Calculated properties

Compound  Symmetry  Theory  Net magnetic moment [μB/atom]
MgFe4O7  C2/c  HSE06  0.0
TiMo₂Ga  Fm-3m, #225  r2SCAN  0.4
InSiPS2  P63/mmc  r²SCAN+rVV10  0.0
Ca₃MnN₃  Cmcm, #63  r2SCAN  0.0